Computed values

Crystal	System	Method	Remark	Result
O vacancy with added F near the amorphous Al2O3/amorphous InGaZnO4 interface	in the amorphous InGaZnO4, 0.2 Å away from interface 1	DFT-HSE06	one site in one model; a lower structure may be missing; not checked against measurements	fluorine binding energy (positive when bound, relative to the free atom) for EF at the top of the valence band of amorphous InGaZnO4 2.61 eV; dissociation energy for release of a free F atom, EF at midgap of a-InGaZnO4 3.93 eV; detachment energy of fluorine as a free atom when the Fermi level lies at the conduction band edge of amorphous InGaZnO4 5.24 eV
O vacancy with added F near the amorphous SiO2/amorphous InGaZnO4 interface	in the amorphous SiO2, 1.6 Å away from interface 1	DFT-r2SCAN	one site in one model; a nearby site is lower; a lower state of another sort isn't counted; includes a wider rearrangement of the stack; not checked against measurements	binding energy of F relative to a free F atom (positive if bound), charge state +1 before and after binding 7.89 eV